With r2SCAN with HSE06 band edges, we obtain for the interface between largely disordered Ba$_{3}$Ru and a-HfO$_{2}$, with 2 interfacial O atoms per nm² (remark: a learned potential made the glass; doubtful) a Schottky barrier Φ$_{p}$ of 4.623 eV.
With r2SCAN meta-GGA, we obtain for a-Ta$_{0.8}$La$_{0.2}$O$_{1.97}$N$_{0.22}$/1L-WSe$_{2}$ (remark: a learned potential made the glass; this method failed its lab check) an insulator mass density ρ of 7.206 g/cc and an ε$_{∞}$ of the gate dielectric of 4.262.